Calculated properties

According to r2SCAN, a freestanding sheet of mercury selenide has an electron affinity (EA) of 4.0 eV.